Calculated properties

fcc Au, (111) slab by r²SCAN -> DFT-r2SCAN adsorption energy of atomic oxygen 2.367 eV, ΔE_OOH* (r2SCAN) 4.51 eV, r2SCAN adsorption energy of O relative to that of OOH -2.14 eV